* bixbyite In2O3 (Ia-3, cubic), Mo substitutional on In (MoIn), In site with C2 point symmetry, q = +2, N_unpaired = 1, no scattering by free carriers: r²SCAN + T-matrix and Boltzmann transport (remark: this method missed its lab check on dopants that give free carriers; the defect's scattering is probably a little low; leaves out scattering by the defect's spin or reorientation) lattice thermal conductivity at 300 K (1e17 defects/cm³) 13.4 W/(m K), lattice thermal conductivity at 300 K (1e18 defects/cm³) 13.4 W/(m K), lattice thermal conductivity at 300 K (1e19 defects/cm³) 13.3 W/(m K), lattice thermal conductivity at 300 K (1e20 defects/cm³) 12.1 W/(m K), lattice thermal conductivity at 300 K (1e21 defects/cm³) 8.32 W/(m K)
* hexagonal GaN, Fe interstitial (Fe_i), charge state +1, 3 unpaired electrons, free-carrier scattering neglected, defect concentration 1 × 10²⁰ cm⁻³: HSE06 (partly with r²SCAN force constants) + T-matrix and Boltzmann transport (remark: the same calculation in r2SCAN missed its lab check on dopants that give free carriers; the defect's scattering is probably a little low; leaves out scattering by the defect's spin or reorientation) lattice thermal conductivity at 300 K (perpendicular to c) 118 W/(m K), lattice thermal conductivity at 300 K (along c) 106 W/(m K)